r2SCAN+rVV10 gives a (101̄0)-oriented surface of Mg₄CdSe₅ (#156) a surface energy of 0.56 J/m².
r2SCAN, from the optical spectrum predicts that tetragonal tungsten bronze Ba₃Ta₅O₁₅ has a plasma energy of the free electrons of 2.24 eV.
DFT-PBEsol predicts that a (0001)-oriented surface of Ca₂Pt₃In (#166) has a work function of 3.17 eV.
r2SCAN's bands fitted to HSE06's (with spin-orbit coupling) gives Tl₂CuCdScTe₄ (#8) a band gap of the bands used, in HSE06 with spin-orbit coupling of 0.86 eV.
DFT-r2SCAN gives Ir3Ga4Ge3 (Im-3m) a volume of 16.7 Å³ per atom.
DFT-HSE06 gives YV(BO₃)₂ (#148) (temperature: 300) (remark: without scattering by spins) a lattice thermal conductivity in its best direction at 300 K by the Boltzmann equation in HSE06 of 10.83 W/(m K), a mean lattice thermal conductivity with one isotope of each element at 300 K by the Boltzmann equation in HSE06 of 10.49 W/(m K), a lattice thermal conductivity along a at 300 K by the Boltzmann equation in HSE06 of 10.83 W/(m K), a lattice thermal conductivity along b at 300 K by the Boltzmann equation in HSE06 of 10.83 W/(m K) and a lattice thermal conductivity along c at 300 K by the Boltzmann equation in HSE06 of 9.47 W/(m K).
Boltzmann equation in PET-MAD, on a structure that the potential relaxed and DFT didn't gives Cs₂KGaS₃ (#12) (temperature: 300) a mean lattice thermal conductivity at 300 K by the Boltzmann equation in a learned potential of 0.74 W/(m K), a lattice thermal conductivity in its best direction at 300 K by the Boltzmann equation in a learned potential of 0.91 W/(m K), a lattice thermal conductivity in its worst direction at 300 K by the Boltzmann equation in a learned potential of 0.60 W/(m K), a ratio of the best direction's lattice thermal conductivity to the worst's at 300 K by the Boltzmann equation in a learned potential of 1.52, a mean lattice thermal conductivity with one isotope of each element at 300 K by the Boltzmann equation in a learned potential of 0.75 W/(m K) and a mean width of the phonons, as a share of their frequency, at 300 K by the Boltzmann equation in a learned potential of 5.15 %.
Ziman's formula (on r2SCAN's electron-phonon coupling, with PBEsol's spin-orbit correction) gives RhSn (#189) (spin-orbit: if heavy) a rise of the phonon-limited resistivity with temperature at 300 K in r2SCAN, with any correction for spin-orbit coupling of 0.353 % per K.
r2SCAN+U predicts that copper(II) tantalate (#60) has a formation energy of -2.65 eV per atom.
DFT-r2SCAN gives a (011̄2)-oriented surface of Gd₂Mn₂Ni₅Cu₃ (#160) a surface energy of 1.65 J/m².
r2SCAN+rVV10 gives Sr2RuC18H18Cl6 (P-3) a shear modulus of 33 GPa and a Young's modulus of 79 GPa.
DFT-r2SCAN gives YCu₂Si₂ (#139) a volume of 15.6 Å³ per atom.